Simulation summary

When Cu2GeSeS2 (space group Imm2) is calculated with DFT (r2SCAN), the total magnetic moment per atom is 0.0 Bohr magnetons per atom. We ran DFT (r2SCAN) on Mn$_2$NbB$_4$ (space group Immm) and found that its total magnetic moment per atom is 0.7 Bohr magnetons per atom.